First-principles data

Within r2SCAN+rVV10, a surface Ge atom (bonded to 2 Si and Ge, and to Al of the adsorbate; 0.3 Å below the adsorbate-free surface's top heavy atom) beside intact adsorbed AlMe2Cl on bare Si0.5Ge0.5(100) slab with surface dimers buckled in a p(2 × 2) pattern (surface coverage 0.82 nm⁻²) (remark: one random arrangement of the alloy; at best metastable, as a reacted form is lower) is found to have a shortest bond length Ge-Si of 2.42 Å, a longest bond length Ge-Si of 2.43 Å, a bond length Ge-Ge of 2.47 Å and a bond length Ge-Al (to the adsorbate) of 2.54 Å.